Calculated properties

With PET-OMAD-S (machine-learned potential), we obtain for ScTiZn in P4/nmm, tetragonal an incompressibility of 81 GPa.